DFT results

DFT-r2SCAN run on monoclinic Cd₂Hg₂SeS₃ in C2 finished: mean electron mass = 0.06 electron masses
DFT-PBEsol run on In2Al2NSb3 in P3m1 finished: volume = 26.7 Å³ per atom
DFT-PBEsol run on CdZn3Se4 in P-43m finished: lowest optical phonon at the zone centre (negative if imaginary) = 51.73 cm⁻¹, mean lattice thermal conductivity at 300 K = 8.921 W/(m K), mean lattice thermal conductivity at 300 K with a single isotope of each element = 9.162 W/(m K)
r2SCAN+D3(BJ)-ATM run on Al8PAs7 in R3m (remark: doubtful: it includes the strain energy of another functional's geometry) finished: energy of formation = -0.62 eV per atom
rSCAN run on cubic intermetallic HfNiCuIn in F4̄3m finished: volume = 15.5 Å³ per atom
DFT-PBEsol run on CdAl2GeSbAs3 in Cm finished: bulk modulus = 62 GPa
rMGGAC run on orthorhombic CdSiPSb in I2₁2₁2₁ finished: computed smallest direct gap = 1.175 eV
DFT-HSE06 run on Ni4GaAlSn2 in Pmmm (remark: without LO-TO splitting) finished: top optical phonon = 283 cm⁻¹
r2SCAN+D3(BJ) run on rhombohedral GaSF in R3m (remark: without LO-TO splitting) finished: top optical phonon = 650 cm⁻¹
DFT-HSE06 run on rhombohedral barium molybdenum fluoride (BaMoF₆) in R3̄ (remark: without LO-TO splitting) finished: top optical phonon = 634 cm⁻¹
PET-OMAD-S (machine-learned potential) run on CaLaAgCu in F-43m finished: bulk modulus = 50 GPa
PBEsol+D3(BJ) run on tetragonal CsKRb₂Li₄Te₄ in I4mm, +1.5% biaxial strain in the (001) plane finished: computed smallest direct gap = 2.206 eV